Calculated properties

We ran r2SCAN+rVV10 on the (11-1) surface plane of Cu2MgSiTe3S (Cm, #8) (terminated by Cu over Te, from the bulk band edges) and found that its IP is 5.5 eV.
We ran r2SCAN+U on the (11-1) surface plane of thortveitite-type Mn2P2O7 (terminated by half a plane of O over half a plane of O and P, from the bulk band edges) and found that its IP is 7.7 eV.